{"compound": "Cd4 Se3 Te3 Zn2", "space_group": "Cm, monoclinic", "system": "-3.6% uniaxial strain along [010], other dimensions held", "method": "PET-OMAD-S+D3(BJ) (machine-learned potential)", "strain energy [meV atom⁻¹]": 8.830, "σ (uniaxial, tension positive) [GPa]": -2.843}
{"compound": "kesterite Cu2HgSnSe4", "system": "-1% biaxial strain in the (001) plane", "method": "PBE", "strain energy [meV atom⁻¹]": 0.991, "average in-plane stress (tensile positive) [GPa]": -0.579}
{"compound": "gallium(II) sulfide (GaS)", "system": "isolated sheet, +1.2% biaxial strain in its plane", "method": "RPBE", "strain energy [meV atom⁻¹]": 1.996, "average in-plane stress (tensile positive) [N/m]": 1.038}
{"compound": "ordered Ba1.5Sr0.5ZrO4", "space_group": "Amm2, orthorhombic", "system": "-1.5% uniaxial strain along [001]", "method": "SevenNet-l3i5 (machine-learned potential)", "strain energy [meV atom⁻¹]": 2.002, "σ (uniaxial, tension positive) [GPa]": -2.528}
{"compound": "MnPt5Ni6", "space_group": "P4/mmm", "system": "-1% biaxial strain in the (001) plane", "method": "PET-OMat-S (machine-learned potential)", "strain energy [meV atom⁻¹]": 1.984, "average in-plane stress (tensile positive) [GPa]": -2.495}
{"compound": "cubic BaZrO3", "space_group": "Pm-3m", "system": "+2% uniaxial strain along [111], other dimensions held", "method": "LDA", "strain energy [meV atom⁻¹]": 5.238, "σ (uniaxial, tension positive) [GPa]": 5.696}
{"compound": "paraelectric LiNbO3", "space_group": "R-3c", "system": "+1.5% biaxial strain in the (0001) plane", "method": "LDA", "strain energy [meV atom⁻¹]": 3.805, "average in-plane stress (tensile positive) [GPa]": 4.225}
{"compound": "Mo1 O9 W2", "space_group": "Cmmm, orthorhombic", "system": "-1.5% uniaxial strain along [001]", "method": "r2SCAN+rVV10", "strain energy [meV atom⁻¹]": 6.501, "σ (uniaxial, tension positive) [GPa]": -9.583}